Calculations on an O atom (bonded to 2 In, 1 Ga and 1 Zn; 2.03 Å from the defect) at an O vacancy holding two H (charge +2; as one H on metal and a hydroxyl; the missing O was bonded to 2 Ga and 1 Zn; nearest metals Ga at 2.0 Å, Zn at 2.1 Å, Ga at 2.5 Å, Ga at 3.1 Å and In at 3.4 Å) in amorphous-phase InGaZnO4 with r²SCAN (remark: such values missed their lab check; a learned potential made the glass; the sign means little, as η is near 1) yield a quadrupole coupling C_Q of ¹⁷O of -2.13 MHz and a field-gradient asymmetry η of 0.99.
With HSE06 on r2SCAN geometries, we obtain for an O atom (bonded to 3 In and 1 Ga; 3.21 Å from the defect) at an O vacancy holding one H (charge +1; as H on metal; the missing O was bonded to 3 In and 1 Ga; nearest metals Ga at 1.7 Å, In at 2.2 Å, In at 2.5 Å, Ga at 3.3 Å and In at 3.4 Å) in amorphous In-Ga-O with In:Ga = 3:1 (remark: such values missed their lab check; a learned potential made the glass) a quadrupole coupling C_Q of ¹⁷O of 3.40 MHz.
Calculations on an O atom (bonded to 1 In, 1 Ga and 1 Zn; 3.92 Å from the defect) at an O vacancy (charge 0; the missing O was bonded to 2 In, 1 Ga and 1 Zn; nearest metals In at 1.7 Å, Zn at 1.9 Å, In at 2.5 Å, Ga at 2.6 Å and Zn at 3.5 Å) in amorphous In-Ga-Zn oxide (In:Ga:Zn = 4:2:3) with LAK on r2SCAN geometries (remark: such values missed their lab check; a learned potential made the glass; it may ionize in a larger cell) yield a quadrupole coupling C_Q of ¹⁷O of 4.22 MHz.
With LAK on r2SCAN geometries, we obtain for an O atom (bonded to 2 In, 1 Ga and 1 Zn at 1.95 to 2.21 Å) in amorphous multicomponent oxide with In, Ga and Zn cations in a mole ratio of 5:1:6 (sample 4, generated by quenching, no defect introduced) (remark: such values missed their lab check; a learned potential made the glass) a quadrupole coupling C_Q of ¹⁷O of 0.71 MHz.
Calculations on an O atom (bonded to 2 In and 2 Zn; 3.86 Å from the defect) at interstitial H (charge -1; as H on metal; nearest metals Zn at 1.7 Å, Ga at 1.7 Å, Zn at 2.8 Å, Zn at 2.9 Å and Ga at 3.1 Å) in amorphous multicomponent oxide with In, Ga and Zn cations in a mole ratio of 5:1:3 with r²SCAN (remark: such values missed their lab check; a learned potential made the glass; usually not the lowest form at this charge; includes a lasting rearrangement of the glass) yield a quadrupole coupling C_Q of ¹⁷O of 2.53 MHz and a field-gradient asymmetry η of 0.39.
Calculations on an O atom (bonded to 3 Ga; 3.89 Å from the defect) at an O vacancy (charge +2; the missing O was bonded to 2 Ga; nearest metals Ga at 2.4 Å, Ga at 2.7 Å, Ga at 3.0 Å, Ga at 3.3 Å and Ga at 3.5 Å) in amorphous-phase Ga2O3 with r²SCAN (remark: such values missed their lab check; a learned potential made the glass) yield a quadrupole coupling C_Q of ¹⁷O of 5.08 MHz and a field-gradient asymmetry η of 0.67.
Calculations on an O atom (bonded to 2 In, 1 Ga and 1 Zn at 1.84 to 2.34 Å) in amorphous In-Ga-Zn oxide (In:Ga:Zn = 2:1:1) (defect-free, quenched sample 1) with LAK on r2SCAN geometries (remark: such values missed their lab check; a learned potential made the glass) yield a quadrupole coupling C_Q of ¹⁷O of 2.67 MHz.
Calculations on an O atom (neighbours In at 2.12 Å (which has 4 O), In at 2.14 Å (5 O), In at 2.29 Å (6 O), In at 2.36 Å (6 O); 2.42 Å from the defect) at an O vacancy holding two H (charge 0; as two H on metals; the missing O was bonded to 3 In; nearest metals In at 2.0 Å, In at 2.1 Å, In at 2.3 Å, In at 2.8 Å and In at 3.3 Å) in amorphous In-Zn-O with In:Zn = 5:1 with HSE06 on r2SCAN geometries (remark: such values missed their lab check; a learned potential made the glass) yield a quadrupole coupling C_Q of ¹⁷O of 2.06 MHz and a field-gradient asymmetry η of 0.63.
Calculations on an O atom (bonded to 2 Ga and 2 Zn; 3.73 Å from the defect) at an O vacancy holding one H (charge -1; as H on metal; the missing O was bonded to 3 Ga; nearest metals Ga at 1.6 Å, Ga at 1.8 Å, Ga at 2.1 Å, Ga at 3.4 Å and Ga at 3.6 Å) in amorphous multicomponent oxide with In, Ga and Zn cations in a mole ratio of 1:3:2 with r²SCAN (remark: such values missed their lab check; a learned potential made the glass; metals trap two of the electrons, and in HSE06 such forms are almost never as stable as charge +1) yield a quadrupole coupling C_Q of ¹⁷O of -3.91 MHz and a field-gradient asymmetry η of 0.59.
With LAK on r2SCAN geometries, we obtain for an O atom (bonded to 3 In; to 4 In without the defect; 1.43 Å from the defect) at interstitial H (charge +1; as a hydroxyl; nearest metals In at 2.5 Å, In at 2.6 Å, In at 2.8 Å, In at 2.9 Å and In at 2.9 Å) in amorphous multicomponent oxide with In, Ga and Zn cations in a mole ratio of 10:1:1 (remark: such values missed their lab check; a learned potential made the glass; the structure isn't a minimum in HSE06; includes a lasting rearrangement of the glass) a quadrupole coupling C_Q of ¹⁷O of -2.05 MHz.
With r²SCAN, we obtain for an O atom (bonded to 1 In and 3 Zn; to 1 In and 2 Zn without the defect; 3.33 Å from the defect) at interstitial H (charge -1; as a hydroxyl; nearest metals Zn at 2.5 Å, Ga at 2.6 Å, Zn at 2.6 Å, Zn at 2.6 Å and In at 2.7 Å) in amorphous multicomponent oxide with In, Ga and Zn cations in a mole ratio of 3:1:2 (remark: such values missed their lab check; a learned potential made the glass; it may ionize in a larger cell; metals trap two of the electrons, and in HSE06 such forms are almost never as stable as charge +1; includes a lasting rearrangement of the glass; the sign means little, as η is near 1) a quadrupole coupling C_Q of ¹⁷O of -1.99 MHz and a field-gradient asymmetry η of 0.90.
Calculations on an O atom (bonded to 1 In and 3 Ga; 3.73 Å from the defect) at an O vacancy (charge 0; the missing O was bonded to 1 In and 2 Ga; nearest metals In at 1.6 Å, Ga at 1.7 Å, Ga at 2.1 Å, Ga at 3.5 Å and Ga at 3.7 Å) in amorphous In-Ga-Zn oxide (In:Ga:Zn = 1:2:1) with r²SCAN (remark: such values missed their lab check; a learned potential made the glass) yield a quadrupole coupling C_Q of ¹⁷O of -2.44 MHz and a field-gradient asymmetry η of 0.67.